At the DFT-r2SCAN level, Y2Pd4SnSi3 (space group Amm2) (on the lattice of Y2Mn4SnSi3) shows a min. optical phonon freq. at Γ (imag. as negative) of 73.96 1/cm.

According to SevenNet-0 (machine-learned potential), MgSc2HfO6 (space group R3) has a min. optical phonon freq. at Γ (imag. as negative) of 159.4 1/cm.